We ran r2SCAN meta-GGA on LiZr3N4 (space group #139) and found that its volume is 11.5 Å³ per atom.